Computed values

Within r2SCAN with independent particles and G0W0's gap, LuMgScSe4 [Imma] (gap: G0W0, wavelength: 450, thickness: 500) is found to have a spread of the onset of absorption between polarisations of 0.22 eV, an absorption coefficient at 450 nm of 0.00 per μm, a limiting solar efficiency of a film 500 nm thick of 1.9 %, an electronic permittivity by independent particles of 5.50 and a Abbe number of 14.6.

Within r2SCAN with independent particles and HSE06's gap, Cs3O3PS [P2_1/m, No. 11] (gap: HSE06, wavelength: 589, thickness: 500) is found to have a spread of the onset of absorption between polarisations of 0.18 eV, an absorption coefficient at 589 nm of 0.00 per μm, an electronic permittivity by independent particles of 3.07 and a Abbe number of 36.8.

Within r2SCAN+rVV10 with independent particles and G0W0's gap, BaCdS2 [Pnma, No. 62] (gap: G0W0, wavelength: 589, thickness: 500) is found to have a spread of the onset of absorption between polarisations of 0.34 eV, an absorption coefficient at 589 nm of 0.00 per μm, a limiting solar efficiency of a film 500 nm thick of 2.7 %, an electronic permittivity by independent particles of 5.22 and a Abbe number of 15.4.

MgO4Tl2 [P4_122, No. 91] (gap: HSE06, wavelength: 808, thickness: 500) was studied in r2SCAN with independent particles and HSE06's gap, where its spread of the onset of absorption between polarisations equals 0.02 eV, its absorption coefficient at 808 nm equals 0.53 per μm, its limiting solar efficiency of a film 500 nm thick equals 22.2 % and its electronic permittivity by independent particles equals 5.52.

Within r2SCAN with independent particles and HSE06's gap, Cs2P3 [Fmmm, No. 69] (gap: HSE06, wavelength: 589, thickness: 500) is found to have a spread of the onset of absorption between polarisations of 0.26 eV, an absorption coefficient at 589 nm of 20.40 per μm, a limiting solar efficiency of a film 500 nm thick of 19.7 % and an electronic permittivity by independent particles of 5.91.

GeP2 [Pbam] (gap: G0W0, wavelength: 589, thickness: 500) was studied in r2SCAN with independent particles and G0W0's gap, where its spread of the onset of absorption between polarisations equals 0.35 eV, its absorption coefficient at 589 nm equals 0.30 per μm, its limiting solar efficiency of a film 500 nm thick equals 15.3 % and its electronic permittivity by independent particles equals 8.76.

BrI3Ta [Cm, No. 8] (gap: HSE06, wavelength: 589, thickness: 500) was studied in r2SCAN+rVV10 with independent particles and HSE06's gap, where its spread of the onset of absorption between polarisations equals 0.41 eV, its absorption coefficient at 589 nm equals 3.25 per μm, its limiting solar efficiency of a film 500 nm thick equals 24.4 % and its electronic permittivity by independent particles equals 6.77.